Simulation summary

Crystal & Space group & Method & Bulk modulus B0 [GPa] & experiment \\
\hline
Ba4Ce3O9(O2) & P-1, #2 & r²SCAN & 106 & - \\
Co2BeAl & Fm-3m & r²SCAN & 202 & - \\
Li3SbTe3 & Pna2_1, #33 & r²SCAN & 15 & - \\
LaAu5 & P6/mmm, #191 & r²SCAN & 121 & - \\
RbCuGaSb2O8 & Pm, #6 & r²SCAN & 114 & - \\
BaIrAs2 & C2/m, #12 & r²SCAN & 81 & - \\
Ta3AuC2Sb & P2_1/m, #11 & PBEsol & 189 & - \\
La2CeNiO6 & P4/mmm, #123 & r2SCAN+U & 151 & - \\
RhPtSb2 & Pnnm, #58 & r²SCAN & 147 & - \\
CaY4N4 & P2/m, #10 & r²SCAN & 114 & - \\
Sc2ZrGe3 & Cmcm, #63 & r²SCAN & 107 & - \\
BaCu2TiS4 & P2_1/c, #14 & r2SCAN+rVV10 & 43 & - \\
Ni7PtGa16S32 & C2/m & r2SCAN+U+rVV10 & 45 & - \\
Cr4Nb9S16 & C2, #5 & r²SCAN & 100 & - \\
CuMg8Zn6AlTe16 & I-42m, #121 & r²SCAN & 43 & - \\
Pr3SbSe3 & R3c, #161 & r2SCAN+rVV10 & 67 & - \\
NaPa3P4 & R-3m, #166 & r²SCAN & 73 & - \\
Cs5La2Th10Ga30 & P6/mmm, #191 & r2SCAN+rVV10 & 23 & - \\
CoNi2Pt & P4/mmm, #123 & r²SCAN & 215 & - \\
Ra3Ga3NbSi2O14 & P321, #150 & r²SCAN & 98 & - \\
BaPbS2 & R-3m, #166 & r2SCAN+rVV10 & 53 & - \\
TiIr7 & Fm-3m, #225 & r²SCAN & 348 & - \\
Sc9B6N4H4 & P3m1, #156 & r²SCAN & 158 & - \\
Mg12TeS11 & P2_1/m, #11 & r²SCAN & 75 & - \\
La2Be31Si2 & P-6, #174 & r²SCAN & 102 & - \\
ZrW2O8 & P2_13, #198 & r²SCAN & 100 & bulk modulus = 72.5 GPa (cubic) \\
Ca48HfAl17 & P-1, #2 & r²SCAN & 28 & - \\
BaSc8Sn2Te8 & Cmcm, #63 & r²SCAN & 54 & - \\
Ir2Cu3 & R-3m, #166 & r²SCAN & 230 & - \\
ZnInI3 & Pmma, #51 & r2SCAN+rVV10 & 14 & - \\
CaMgSi & Pnma, #62 & PBEsol & 53 & - \\
MgAu2HfO4 & P2/m, #10 & r²SCAN & 139 & - \\